DFT results

[SevenNet-l3i5 (machine-learned potential)] ordered PbGeS₀.₅SeTe₀.₅, isolated sheet (remark: doubtful: the cell and its end members may not have kept one structure): energy of mixing from Pb4SSe2Te and Ge4SSe2Te as such sheets = 47.98 meV/atom
[PBEsol] PbGe3SSe2Te, sheet: energy of mixing from Pb4SSe2Te and Ge4SSe2Te as such sheets = 37.79 meV/atom